Computed values

SrTiN2 in P4/nmm, at 600 K | r2SCAN | frequency below which heat is carried in 100 nm grains (50%) 113 cm-1 | frequency below which heat is carried in 100 nm grains (90%) 534 cm-1
orthorhombic CsSmSiS4 in P212121, at a temperature of 600 K | r2SCAN+rVV10 | frequency below which heat is carried in 100 nm grains (50%) 40 cm-1 | frequency below which heat is carried in 100 nm grains (90%) 170 cm-1